Computed values

Ba7Pt3 (space group #186) by r²SCAN => average QTAIM atomic volume of Ba 38.4 Å3, average QTAIM atomic volume of Pt 44.2 Å3
GaNH2 (space group #156) by r2SCAN+rVV10 => me* (∥ ab) 0.29 m₀, me*[001] 0.37 m₀
IrPdAs (space group #129) by r²SCAN => density of states at the Fermi level 0.13 per eV per atom
Sc2NbZn (space group P4/mmm) by r²SCAN => density of states at the Fermi level 0.79 per eV per atom
Cu4Ag3 (space group #139) by r²SCAN => volume 14.0 A^3/atom
double perovskite Bi2NiMnO6 (space group #14) by r2SCAN+U shifted to the HSE06 gap => nb(589 nm) 2.90, principal refractive index at 589 nm (axis nearly normal to the ab plane) 2.93, real part of the refractive index at 589 nm with the electric field 5° off the a axis 2.96
Al2GeS4 (space group #12) by r²SCAN => volume 19.2 A^3/atom
Y2Co2GeSiC (space group #8) by r²SCAN => occupied Ge 4p band centre relative to EF -3.29 eV, number of 3p electrons per silicon atom in filled states 3.0, occupied Si 3p band centre relative to EF -3.35 eV, number of 2p electrons per carbon atom in filled states 3.2, occupied C 2p band centre relative to EF -4.21 eV
Tl3MnCr3Se8 (space group #166) by r²SCAN => electric field gradient Vzz at Cr 1.03 ×10²¹ V/m², EFG asymmetry (Cr) 0.21, Cr quadrupolar coupling magnitude 3.72 MHz, position of the highest-frequency peak in the chromium NQR spectrum 1.87 MHz
In2UCl4F2 (space group #12) by r2SCAN+rVV10 => mean Bader charge on indium atoms 0.85 e, mean Bader charge on uranium atoms 2.56 e, mean Bader charge on chlorine atoms -0.71 e, mean Bader charge on fluorine atoms -0.72 e
K2VCl4F (space group #123) by HSE => computed minimum direct band gap 3.21 eV
C32H28Br2N8O2 (space group #2) by r2SCAN+rVV10 => electron effective mass 5.10 m₀